{"formula": "CuGaAl", "sg": "P4/nmm", "xc": "r²SCAN", "σ_abs/V for a small spherical nanoparticle in water at λ = 400–700 nm [μm²/μm³]": 10, "σ_abs/V for a small spherical nanoparticle in water at λ = 700–1350 nm [μm²/μm³]": 4.2}
{"formula": "Y2Rh3Si", "sg": "R-3m", "xc": "r²SCAN", "E_f [eV/atom]": -1.00}
{"formula": "YNi4Zn", "sg": "F-43m", "xc": "r²SCAN", "EFG Vzz (Y) [×10²¹ V/m²]": 0.00, "EFG Vzz (Ni) [×10²¹ V/m²]": -1.99, "Ni quadrupolar asymmetry parameter ηQ": 0.00, "Ni quadrupolar coupling constant CQ (absolute value) [MHz]": 7.80, "position of the highest-frequency peak in the nickel NQR spectrum [MHz]": 3.90, "EFG Vzz (Zn) [×10²¹ V/m²]": 0.00}
{"formula": "CaFe2Al2C", "sg": "P4/mmm", "xc": "r²SCAN", "remark": "metallic, and in good metals electrons carry most of the heat", "bulk/shear modulus ratio": 1.27, "longitudinal sound velocity [km s⁻¹]": 7.06, "transverse wave speed cT [km s⁻¹]": 4.38, "Debye sound velocity vD [km s⁻¹]": 4.83, "Debye temperature (ΘD) [K]": 589, "theoretical minimum κL [W/m-K]": 1.5}
{"formula": "Zr3Zn5", "sg": "Cmmm", "xc": "r²SCAN", "σ_abs/V for a small spherical nanoparticle in water at λ = 400–700 nm [μm²/μm³]": 14, "σ_abs/V for a small spherical nanoparticle in water at λ = 700–1350 nm [μm²/μm³]": 5.0}
{"formula": "Ba2Pd3AuSb4", "sg": "P-4m2", "xc": "r2SCAN+rVV10", "Ba 5d partial density of states at the Fermi level per eV per Ba atom": 0.39, "Pd 4d partial density of states at the Fermi level per eV per Pd atom": 0.33, "Au 5d partial density of states at the Fermi level per eV per Au atom": 0.14, "Sb 5s partial density of states at the Fermi level per eV per Sb atom": 0.048, "Sb 5p partial density of states at the Fermi level per eV per Sb atom": 0.56}
{"formula": "C14H15NO", "sg": "P-1", "xc": "r2SCAN+rVV10", "N quadrupolar coupling constant CQ (absolute value) [MHz]": 4.13, "position of the highest-frequency peak in the nitrogen NQR spectrum [MHz]": 3.39}
{"formula": "Ni2RhPt", "sg": "I-4m2", "xc": "r²SCAN", "mean Ni Bader volume [Å^3]": 10.3, "mean Rh Bader volume [Å^3]": 14.1, "mean Pt Bader volume [Å^3]": 16.5}
{"formula": "Li2YNpTe4", "sg": "P2/m", "xc": "r2SCAN+rVV10 shifted to the HSE06 gap", "long-wavelength index of refraction": 2.81, "electronic part of the relative permittivity (εel)": 7.91, "n(589 nm)": 3.12, "double refraction at long wavelengths": 0.311, "optical anisotropy Δn (589 nm)": 0.351, "direct-transition absorption onset at α = 1 × 10⁴ cm⁻¹ [eV]": 1.29}
{"formula": "C14H18N12O8Zn", "sg": "P-1", "xc": "r2SCAN+rVV10", "average electron effective mass [m₀]": 11.00}
{"formula": "MnGaPaO5", "sg": "C2/c", "xc": "HSE06", "calculated electronic band gap [eV]": 3.57}
{"formula": "Sr2Rh2Cu15", "sg": "R-3m", "xc": "r²SCAN", "mean Bader effective charge QB of Sr [e]": 1.34, "mean Bader effective charge QB of Rh [e]": -0.39, "mean Bader effective charge QB of Cu [e]": -0.13}
{"formula": "Y4Pd3Ga16", "sg": "P4/mmm", "xc": "r²SCAN", "bare intraband plasma frequency ħω_p [eV]": 3.69, "smallest principal value of unscreened ħω_p [eV]": 2.45, "lowest plasmon frequency [eV]": 14.18, "Q_LSP (−ε′/ε″) at 633 nm": 0.15, "solar absorptance αs (opaque) [%]": 36, "visible transmittance T_vis at a film thickness of 10 nm [%]": 15}
{"formula": "FeV6Sb3O24", "sg": "R3", "xc": "r2SCAN+U", "bulk/shear modulus ratio": 1.19, "longitudinal sound velocity [km s⁻¹]": 4.55, "transverse wave speed cT [km s⁻¹]": 2.87, "Debye sound velocity vD [km s⁻¹]": 3.15, "Debye temperature (ΘD) [K]": 375, "theoretical minimum κL [W/m-K]": 0.91}
{"formula": "ScZrNi", "sg": "Pnma", "xc": "r²SCAN", "σ_abs/V for a small spherical nanoparticle in water at λ = 400–700 nm [μm²/μm³]": 13, "σ_abs/V for a small spherical nanoparticle in water at λ = 700–1350 nm [μm²/μm³]": 5.0}
{"formula": "C12H16BrFN2Pd", "sg": "P-1", "xc": "r2SCAN+rVV10", "atomic volume [A^3/atom]": 10.1}
{"formula": "rhombohedral Cu9S5", "lab value": "Cu9S5 (digenite): density = 5.6 g/cm³", "xc": "r²SCAN", "ρ [g/cc]": 5.90}
{"formula": "CsIO3", "sg": "R3m", "xc": "r²SCAN", "average electron effective mass [m₀]": 0.70}
{"formula": "BaTa8O14", "sg": "Pbam", "xc": "r²SCAN", "mean Ba Bader volume [Å^3]": 21.6, "mean Ta Bader volume [Å^3]": 11.2, "mean O Bader volume [Å^3]": 12.5}
{"formula": "ordered Ba0.5Ca0.5MgIn", "sg": "P-3m1", "xc": "r²SCAN", "σ_abs/V for a small spherical nanoparticle in water at λ = 400–700 nm [μm²/μm³]": 19, "σ_abs/V for a small spherical nanoparticle in water at λ = 700–1350 nm [μm²/μm³]": 6.9}
{"formula": "CrPaO5", "sg": "C2", "xc": "r²SCAN", "absolute value of the spin moment μS at the Cr site (SOC included) [Bohr magnetons]": 0.89}
{"formula": "Sr2ZnSbAs", "sg": "Cmc21", "case": "121Sb Mössbauer spectrum", "xc": "r2SCAN+rVV10", "antimony isomer shift referenced to InSb [mm/s]": 1.24, "Sb quadrupole coupling constant [mm/s]": 4.35, "EFG Vzz (Sb) [×10²¹ V/m²]": -9.91, "Sb quadrupolar asymmetry parameter ηQ": 0.71}
{"formula": "TlSrScBr6", "sg": "P-31c", "xc": "r2SCAN+rVV10", "E_f [eV/atom]": -1.85}
{"formula": "CuMn5(PO4)6", "sg": "P1", "xc": "r2SCAN+U", "EFG Vzz (Cu) [×10²¹ V/m²]": 29.0, "Cu quadrupolar asymmetry parameter ηQ": 0.07, "Cu quadrupolar coupling constant CQ (absolute value) [MHz]": 154, "position of the highest-frequency peak in the copper NQR spectrum [MHz]": 77.2}